Computed values

| crystal | space group | theory | remark | ΔE (vs. P3m1 phase) [meV per atom] |
|---|---|---|---|---|
| Mg3ZnO4 | R-3m | revTPSS | doubtful: it includes the strain energy of another functional's geometry | -104.5 |
| CuAu-ordered GaInSb2 | - | MS2 | doubtful: it includes the strain energy of another functional's geometry | -6.67 |
| CoPd | R-3m | PBEsol | doubtful: it includes the strain energy of another functional's geometry | 37.67 |
| CoRu | Pm-3m | MACE-MPA-0 (machine-learned potential) | - | 196.8 |
| TlSe-type GaInTe2 | - | SCAN | doubtful: it includes the strain energy of another functional's geometry | 80.42 |
| CuPt-type GaInAs2 | - | PBEsol | doubtful: differences from other cells or methods may come from unequal k-meshes, smearings or other settings | -13.10 |
| rock-salt SiC | Fm-3m | MACE-MPA-0 (machine-learned potential) | - | 766.0 |
| TiNb | Cmmm | rev-vdW-DF2 | doubtful: it includes the strain energy of another functional's geometry | -127.4 |